Calculated properties

Crystal & System & Method & Remark & Result \\
\hline
gas-phase reaction Al(CH3CH(CH2)CH3)2(CH2CHCH2) → Al(CH3CH(CH2)CH3)(CH2CHCH2)(CH3CHCH2) + CH3 & - & r2SCAN-D4//PBE0-D3(BJ) & not checked against measurements & ΔH_rxn at 298 K 294.2 kJ mol⁻¹ \\
SiCl4 adsorbed on bare rutile GeO2(110) & coverage 0.93 per nm², intact & ωB97M-V//r2SCAN+rVV10 & not checked against measurements; depends on the slab's thickness; at best metastable, as a reacted form is lower in r2SCAN+rVV10 & E_ads (negative for stable adsorption) -0.81 eV \\